Simulation summary

| compound | space group | functional | volume [Å³ per atom] |
|---|---|---|---|
| Si2GeC | P-4m2, No. 115 | GFN1-xTB (tight binding) | 16.3 |